{"compound": "intermetallic Ca2Au2Cu3", "space_group": "C2/m, no. 12", "system": "-2.4% uniaxial strain along [001]", "method": "r2SCAN", "D(E) averaged from about 0.2 eV below to about 0.2 eV above EF [states/eV per atom]": 0.304, "energy relative to the unstrained structure [meV per atom]": 2.552, "σ_uniaxial (tensile > 0) [GPa]": -1.740}
{"compound": "intermetallic Nb2VMo", "space_group": "P4/mmm, no. 123", "method": "PBEsol", "D(E) averaged from about 0.2 eV below to about 0.2 eV above EF [states/eV per atom]": 1.158, "avg. Fermi velocity vF [10⁵ m/s]": 4.711, "VRH shear modulus G [GPa]": 44.34, "aggregate Young's modulus Y (VRH) [GPa]": 124.2, "C11 [GPa]": 326.0, "C12 [GPa]": 143.7}
{"compound": "strontium lanthanum ruthenium germanide SrLaRu2Ge2", "space_group": "P4mm, no. 99", "system": "+6.75% shear strain between [100] and [001]", "method": "HISS", "D(E) averaged from about 0.2 eV below to about 0.2 eV above EF [states/eV per atom]": 0.533, "energy relative to the unstrained structure [meV per atom]": 9.112, "shear stress σs [GPa]": 1.860}
{"compound": "hafnium titanium nitride HfTiN", "space_group": "P4/nmm, no. 129", "system": "on the lattice of HfCrN", "method": "r2SCAN+rVV10", "D(E) averaged from about 0.2 eV below to about 0.2 eV above EF [states/eV per atom]": 0.685}
{"compound": "SnTl2GeP4", "space_group": "Fmm2, no. 42", "method": "WC", "D(E) averaged from about 0.2 eV below to about 0.2 eV above EF [states/eV per atom]": 0.206}
{"compound": "intermetallic Sr2Pd3MgBi4", "space_group": "P-4m2, no. 115", "method": "r2SCAN", "remark": "doubtful", "D(E) averaged from about 0.2 eV below to about 0.2 eV above EF [states/eV per atom]": 0.333}
{"compound": "intermetallic Zr2MnZn", "space_group": "P4/mmm, no. 123", "method": "r2SCAN", "D(E) averaged from about 0.2 eV below to about 0.2 eV above EF [states/eV per atom]": 0.780, "avg. Fermi velocity vF [10⁵ m/s]": 3.250}
{"compound": "intermetallic YNiCuZn", "space_group": "R3m, no. 160", "system": "-2% uniaxial strain along [11-20]", "method": "optB88-vdW", "D(E) averaged from about 0.2 eV below to about 0.2 eV above EF [states/eV per atom]": 0.569, "avg. Fermi velocity vF [10⁵ m/s]": 5.104}
{"compound": "intermetallic NiCuAl2", "space_group": "Imm2, no. 44", "method": "r2SCAN", "D(E) averaged from about 0.2 eV below to about 0.2 eV above EF [states/eV per atom]": 0.381, "avg. Fermi velocity vF [10⁵ m/s]": 6.697}
{"compound": "SnWS2Se2", "space_group": "C2/m, no. 12", "method": "rVV10", "D(E) averaged from about 0.2 eV below to about 0.2 eV above EF [states/eV per atom]": 0.433}
{"compound": "PtAg3", "space_group": "I4/mmm", "method": "r2SCAN+SOC", "D(E) averaged from about 0.2 eV below to about 0.2 eV above EF [states/eV per atom]": 0.291, "avg. Fermi velocity vF [10⁵ m/s]": 8.919}
{"compound": "intermetallic ZrMg2Ga", "space_group": "I4/mmm, no. 139", "system": "on the lattice of ZrIn2Ga", "method": "OFR2", "D(E) averaged from about 0.2 eV below to about 0.2 eV above EF [states/eV per atom]": 1.055, "avg. Fermi velocity vF [10⁵ m/s]": 3.032}
{"compound": "intermetallic Mg5RhZn", "space_group": "P4/mmm, no. 123", "method": "r2SCAN+SOC", "D(E) averaged from about 0.2 eV below to about 0.2 eV above EF [states/eV per atom]": 0.403}
{"compound": "TiMo", "space_group": "Fd-3m", "method": "HSE06", "D(E) averaged from about 0.2 eV below to about 0.2 eV above EF [states/eV per atom]": 1.176, "VRH shear modulus G [GPa]": 42.09, "aggregate Young's modulus Y (VRH) [GPa]": 117.7, "C11 [GPa]": 258.2, "C12 [GPa]": 160.2, "C44 [GPa]": 38.03}
{"compound": "epsilon-Fe2N-type tungsten hemicarbide", "method": "HSE06", "D(E) averaged from about 0.2 eV below to about 0.2 eV above EF [states/eV per atom]": 0.434}
{"compound": "tantalum vanadium nitride TaV2N3", "space_group": "R32, no. 155", "method": "LDA", "D(E) averaged from about 0.2 eV below to about 0.2 eV above EF [states/eV per atom]": 0.132}
{"compound": "iridium rhodium silicide IrRhSi2", "space_group": "P21/m, no. 11", "system": "+1% biaxial strain in the (010) plane", "method": "SCAN", "remark": "doubtful: the average over energy may be far from the value at the Fermi level itself, and can even change the other way", "D(E) averaged from about 0.2 eV below to about 0.2 eV above EF [states/eV per atom]": 0.299}
{"compound": "potassium palladium fluoride KPdF6", "space_group": "R-3m, no. 166", "method": "r2SCAN", "D(E) averaged from about 0.2 eV below to about 0.2 eV above EF [states/eV per atom]": 1.089}
{"compound": "calcium silver germanide CaAg2Ge2", "space_group": "I4/mmm, no. 139", "system": "+3% biaxial strain in the (001) plane", "method": "SCAN", "D(E) averaged from about 0.2 eV below to about 0.2 eV above EF [states/eV per atom]": 0.293}
{"compound": "scandium indium gallium nitride Sc4InGaN2", "space_group": "P-6m2, no. 187", "method": "PBEsol", "D(E) averaged from about 0.2 eV below to about 0.2 eV above EF [states/eV per atom]": 0.524, "VRH shear modulus G [GPa]": 76.50, "aggregate Young's modulus Y (VRH) [GPa]": 187.1, "C11 [GPa]": 223.4, "C12 [GPa]": 64.51, "C13 [GPa]": 54.36}
{"compound": "intermetallic ZrTi2V", "space_group": "P4/mmm, no. 123", "method": "r2SCAN", "D(E) averaged from about 0.2 eV below to about 0.2 eV above EF [states/eV per atom]": 1.484, "avg. Fermi velocity vF [10⁵ m/s]": 2.721}
{"compound": "Ga4BN4Sb", "space_group": "R3m, no. 160", "method": "BLYP", "D(E) averaged from about 0.2 eV below to about 0.2 eV above EF [states/eV per atom]": 0.084}
{"compound": "L12 VRh3", "system": "+2.4% biaxial strain in the (111) plane, other dimensions held", "method": "PBEsol", "D(E) averaged from about 0.2 eV below to about 0.2 eV above EF [states/eV per atom]": 0.637, "avg. Fermi velocity vF [10⁵ m/s]": 4.610, "energy relative to the unstrained structure [meV per atom]": 31.18, "mean biaxial stress (tension positive) [GPa]": 14.84}
{"compound": "cerium cobalt boride CeCo3B2", "space_group": "P6/mmm, no. 191", "method": "LDA", "D(E) averaged from about 0.2 eV below to about 0.2 eV above EF [states/eV per atom]": 0.608}